Calculated properties

Task: estimate the result of a mean-field microkinetic model on r²SCAN+rVV10//rev-vdW-DF2 (worse than guessing on published processes) for thermal ALD of Cu on Cu(111) from [Cu(iPr-amd)]2, then O2, then NH3 (doses: 10 Pa for 2 s then 100 Pa for 10 s then 100 Pa for 10 s, with 5 s purges, iPr-amd: N,N'-diisopropylacetamidinate) (remark: this model missed its lab check; the precursor already loosens a ligand as it lands; the model has no sink for the precursor's carbon, so any that stays limits growth; saturation is unsure, as dense layers rebuild the surface; no growth of Cu, with solid CuO favoured; that may be false, as this functional puts deposition too far uphill).
Answer: net Cu gain per ALD cycle at a substrate temperature of 100 °C 0.00 atoms/nm²